Computed values

1. single H atom bound to the Si-terminated tetragonal WSi2(112) slab already carrying 12.1 O adatoms per nm², slab area 1.24 × 10⁻¹⁴ cm² per cell: rev-vdW-DF2 (remark: the surface itself rearranges; the layer rearranges into a higher form than its reference, and a lower one may exist; may include a further rebuilding of the surface) closest H(ads)–W(surf) contact 1.78 Å